DFT results

1. PbGa5Ba5 (P-6m2), r²SCAN geometry: r2SCAN + Boltzmann transport with a constant mean free path (remark: this method missed its lab check; may not be converged) apparent carrier density from the size of the mean Hall coefficient at 295 K 0.729 ×10²² cm⁻³, Hall mobility at 295 K per nm of mean free path 2.29 cm²/(V s)